At the r2SCAN level, neutral Au_Hf in ordered Hf0.5Zr0.5Au (P4mm, #99) (32-atom cell, from the pure elements) shows a ΔE_f of 1.47 eV.

At the HSE06 level, neutral V_Nb (site 1 of 4) in Hf2Nb4CN5 (P3m1, #156) (48-atom cell, from the pure elements) (remark: doubtful: it includes the strain energy of another functional's geometry) shows a ΔE_f of 4.74 eV.

According to HSE06, neutral C_i in V3Pd2 (I4/mmm, #139) (25-atom cell, from the pure elements) (remark: doubtful: it includes the strain energy of another functional's geometry) has a ΔE_f of -0.46 eV.

At the r2SCAN level, neutral Cu_Ga in CuGaSn2O6 (R3, #146) (40-atom cell, from the pure elements) (remark: doubtful: a missing or small moment may come from starting with too little spin, or none) shows a ΔE_f of 3.01 eV.

According to HSE06, a neutral Ti vacancy in Zr2TiAl3 (P63/mmc) (36-atom cell, from the pure elements) (remark: doubtful: it includes the strain energy of another functional's geometry) has a ΔE_f of 1.21 eV.

At the PBEsol level, a neutral Ge vacancy (site 4 of 8) in Sn3Ge4 (Cm) (42-atom cell, Sn-rich) shows a ΔE_f of 1.53 eV.

According to r2SCAN, neutral O_i in Si (elemental silicon) (C2/m, #12) (54-atom cell, from the pure elements) has a ΔE_f of -3.34 eV.

At the HSE06 level, neutral V_Al (site 1 of 3) in CoPtNi3Al3 (P4mm, #99) (32-atom cell, from the pure elements) (remark: doubtful: it includes the strain energy of another functional's geometry) shows a ΔE_f of 2.81 eV.